First-principles data

compound  symmetry  system  theory  remark  result
SrHg(100)/TiC(100)  -  -  r²SCAN+rVV10  -  work of interfacial separation 1.41 J m⁻²; shortest distance across the interface 2.74 Å; contact potential difference Φ(film) − Φ(substrate) -1.69 eV
LaScO₃(001)/CaS(100)  -  -  r²SCAN+rVV10  -  work of interfacial separation 0.903 J m⁻²; shortest distance across the interface 2.28 Å; interface dipole potential -0.0896 eV
AlN(112̄0) grown on CuInSe₂(101)  -  -  r²SCAN+rVV10 with HSE06 band edges  -  valence band offset (film relative to the substrate) -1.39 eV; conduction band offset (film relative to the substrate) 3.51 eV
R-3m Bi2Te3(0001) on I4/mmm Bi2O2Se(103), fit 2  -  -  r²SCAN+rVV10  -  work of interfacial separation 0.370 J m⁻²; shortest distance across the interface 3.29 Å; interface dipole potential -0.000927 eV
I4/mmm Ba2PbO4(001) on Pm-3m SrZrO3(100)  -  -  r²SCAN+rVV10  -  work of interfacial separation 2.58 J m⁻²; shortest distance across the interface 2.11 Å; interface dipole potential -1.12 eV
YNi₂(100)/IrGe(001)  -  -  r²SCAN+rVV10  -  work of interfacial separation 3.41 J m⁻²; shortest distance across the interface 2.24 Å; contact potential difference Φ(film) − Φ(substrate) -1.89 eV
LaZn(110)/SiSe₂(110), coincidence cell 2  -  -  r²SCAN+rVV10  -  shortest distance across the interface 2.54 Å; interface dipole potential -1.08 eV
NdSe(100)/cubic PbTiO₃(100)  -  -  r²SCAN+rVV10  this method failed a lab check: work of separation  work of interfacial separation 1.65 J m⁻²
RbI(100)/ZnWO₄(110)  -  -  r²SCAN+rVV10  -  work of interfacial separation 0.406 J m⁻²; shortest distance across the interface 2.64 Å; interface dipole potential -2.08 eV
I41/a CaWO4(101) on P63mc ZnO(10-10)  -  -  r²SCAN+rVV10  -  work of interfacial separation 0.954 J m⁻²; shortest distance across the interface 2.00 Å; interface dipole potential -1.18 eV
V3Sn  Cmcm  -  r²SCAN  -  density 7.20 g/cm^3; energy relative to competing phases 52 meV/atom; crystal binding energy relative to isolated atoms 4.41 eV/atom; density of states at the Fermi level 0.76 per eV per atom
CaGe₂O₅(100)/SrIn₂P₂(0001)  -  -  r²SCAN+rVV10  -  work of interfacial separation 1.27 J m⁻²; shortest distance across the interface 2.07 Å; interface dipole potential 1.91 eV
HfS₂(0001)/AgAlTe₂(101)  -  -  r²SCAN+rVV10  -  work of interfacial separation 0.180 J m⁻²; shortest distance across the interface 3.52 Å; interface dipole potential 0.115 eV
Ag(111)/BaSi₂O₅(100)  -  -  r²SCAN+rVV10  -  shortest distance across the interface 2.97 Å; interface dipole potential 1.27 eV
LaGe/Si(111)  -  -  r²SCAN with HSE06 band edges  -  Φ_Bn 0.245 eV; Φ_Bp 0.874 eV
Ag₂SiS₃(101̄)/MoSe₂(0001)  -  -  r²SCAN+rVV10  -  work of interfacial separation 0.228 J m⁻²; shortest distance across the interface 2.83 Å; interface dipole potential 0.322 eV
TiAl/InGaP₂(001)  -  -  r²SCAN with HSE06 band edges  this method failed a lab check: a barrier's change between two contacts on one III–V crystal; this method failed a lab check: a barrier's change between two nitrides or other such compounds on Si or Ge  Φ_Bn 0.682 eV; Φ_Bp 1.05 eV
SrAu2Zn3  P6/mmm  -  r²SCAN  -  formation energy -0.46 eV/atom
Ca3AsCl3  Pm-3m  -  r²SCAN  -  shear modulus μ 28 GPa; Young's modulus E 69 GPa
InBi(001) on a Si₃Ge(110) [diamond structure (100)] substrate  -  -  r²SCAN+rVV10 with HSE06 band edges  this method failed a lab check: a barrier's change between two metals on one substrate  Φ_Bn 0.438 eV; Φ_Bp 0.387 eV
R-3c Zr3O(0001) on P-3m1 MgI2(0001)  -  -  r²SCAN+rVV10 with HSE06 band edges  this method failed a lab check: a barrier's change between two metals on one substrate  Φ_Bn 0.574 eV; Φ_Bp 3.56 eV
Ca₃V₂O₈(100)/Si₂N₂O(110)  -  -  r²SCAN+rVV10  -  work of interfacial separation 1.95 J m⁻²; shortest distance across the interface 1.63 Å; interface dipole potential -1.45 eV
SrHfO₃/LaScO₃, pseudomorphic on PbHfO₃(001)  -  -  a dielectric-dependent hybrid+SOC  this method failed a lab check: barrier for electrons  conduction band offset (second layer relative to the first layer) 0.182 eV
R-3m LiRhO2(0001) on Fm-3m MgS(100)  -  -  r²SCAN+rVV10  -  work of interfacial separation 0.537 J m⁻²; shortest distance across the interface 2.05 Å; interface dipole potential -1.38 eV
SrHf0.5Sn0.5O3/Sr0.5Pb0.5HfO3 on Sr0.5Pb0.5HfO3(001)  -  -  a dielectric-dependent hybrid+SOC  -  valence band offset (first layer relative to the second layer) -1.35 eV; calculated bandgap of the first layer 6.62 eV; calculated bandgap of the second layer 4.27 eV
Ca1 Hg3  P6₃/mmc, #194  (101̄0) surface  r²SCAN  -  surface energy per unit area 0.51 J m⁻²
MgTe₂(100)/GeAsSe(001)  -  -  r²SCAN+rVV10  -  work of interfacial separation 0.259 J m⁻²; shortest distance across the interface 3.36 Å; interface dipole potential 0.0716 eV
Ag(111)/Li₃P(101̄0), coincidence cell 4  -  -  r²SCAN+rVV10  this method failed a lab check: work of separation  work of interfacial separation 0.799 J m⁻²
Ga2 In1 Se4 Tl1  I422, #97  -  HSE06  -  calculated E_g^dir 0.59 eV; calculated electronic band gap E_g with SOC included 0.48 eV
Ti₅Si₄(001)/RuSb₂(101)  -  -  r²SCAN+rVV10  this method failed a lab check: work of separation  work of interfacial separation 3.26 J m⁻²
Mo₂GaC(0001)/MgS(100)  -  -  r²SCAN+rVV10  -  shortest distance across the interface 2.54 Å; interface dipole potential 2.27 eV
C2/m ZnV2O6(001) on P2/c ScTaO4(010)  -  -  r²SCAN+rVV10  -  work of interfacial separation 0.943 J m⁻²; shortest distance across the interface 2.03 Å; interface dipole potential 0.683 eV